Computed values

r2SCAN+rVV10 predicts that Bi2InSbSe6 [R3m] has an electron band mass of 0.17 mₑ. DFT-r2SCAN gives ordered Ge<sub>0.5</sub>Si<sub>2.5</sub>N<sub>4</sub> [Pm] (biaxially strained by -3% in the (010) plane, cell otherwise fixed) an electron band mass of 0.49 mₑ. r2SCAN+rVV10 gives In2ScAlN4 [Cm] (-2% uniaxial strain along [100]) an electron band mass of 0.21 mₑ. PW91 gives Ga<sub>2</sub>AlN<sub>3</sub> [P3m1] (P = 3 GPa) an electron band mass of 0.24 mₑ.